H interstitial close to the Si(001)/SiO2 interface, 2.7 Å into the amorphous SiO2 from interface 1, bonded to 1 O at charge +1, bonded to 1 Si at charge -1 | TASK (remark: one site in one model; its depth differs with its charge; the same calculation in HSE06 missed its lab check) | +1/-1 CTL with respect to the VBM of Si: 0.61 eV